Simulation summary

According to HSE06 + Boltzmann transport with a constant relaxation time, hcp cesium (at the r2SCAN equilibrium geometry) (remark: the same calculation in r2SCAN missed its lab check on Hall coefficients for a constant mean free path) has an ordinary weak-field Hall coefficient at 295 K (negative if electron-like) (field along a) of -7.64 ×10⁻¹⁰ m³/C, an ordinary weak-field Hall coefficient at 295 K (negative if electron-like) (field along c) of -7.06 ×10⁻¹⁰ m³/C and an ordinary weak-field Hall coefficient at 295 K (negative if electron-like) (averaged over directions) of -7.45 ×10⁻¹⁰ m³/C.
At the LAK + Boltzmann transport with a constant relaxation time level, ZrPdGe [Pnma] (r2SCAN structure, axes b < a < c) (remark: the same calculation in r2SCAN missed its lab check on Hall coefficients for a constant mean free path; its Fermi surface is small, so slight doping could change this greatly) shows an ordinary weak-field Hall coefficient at 295 K (negative if electron-like) (field along a) of -266 ×10⁻¹⁰ m³/C, an ordinary weak-field Hall coefficient at 295 K (negative if electron-like) (field along b) of 92.0 ×10⁻¹⁰ m³/C, an ordinary weak-field Hall coefficient at 295 K (negative if electron-like) (field along c) of 91.0 ×10⁻¹⁰ m³/C and an ordinary weak-field Hall coefficient at 295 K (negative if electron-like) (averaged over directions) of -27.5 ×10⁻¹⁰ m³/C.